| Compound | Symmetry | Functional | Energy of formation [eV/atom] |
|---|---|---|---|
| Cu2MnO4 | Pmmn | r2SCAN | -1.23 |